Simulation summary

Crystal	Case	Functional	Minimum Ta-Cu distance [Å]	Bader charge of the Ta solute [e]	Grain boundary expansion relative to the clean boundary, measured along the boundary normal [Å]
Ta impurity in a Σ5(001) twist boundary of FCC Cu	substituting for Cu, 1.56 solute atoms per nm²	r²SCAN	2.65	1.22	0.09